DFT results

compound, functional, E_v(NbBO4) - E_v(PbTe) [eV], E_c(NbBO4) - E_c(PbTe) [eV]
I41/amd NbBO4(110) on Fm-3m PbTe(111), r2SCAN+rVV10 with HSE06 band edges, -3.79, 0.131